Calculated properties

Nb<sub>2</sub>PdGa<sub>3</sub> (P6<sub>3</sub>/mmc, no. 194); DFT (r2SCAN); Nb-4d N(E<sub>F</sub>) per eV per Nb atom 0.53; Pd-4d N(E<sub>F</sub>) per eV per Pd atom 0.17; Ga-4s N(E<sub>F</sub>) per eV per Ga atom 0.008; Ga-4p N(E<sub>F</sub>) per eV per Ga atom 0.094
Zn<sub>3</sub>V<sub>9</sub>O<sub>16</sub> (C2, no. 5); r2SCAN+U; average Bader volume per Zn atom 10.7 Å^3; average Bader volume per V atom 8.1 Å^3; average Bader volume per O atom 12.1 Å^3
Ca2NiIr3As4 (P-4m2); DFT (r2SCAN); Fermi-level DOS including spin-orbit effects 0.41 per eV per atom
antiperovskite Dy<sub>3</sub>InN; DFT (r2SCAN); second-order elastic constant C<sub>11</sub> 198 GPa; second-order elastic constant C<sub>12</sub> 44.7 GPa; second-order elastic constant C<sub>44</sub> 68.5 GPa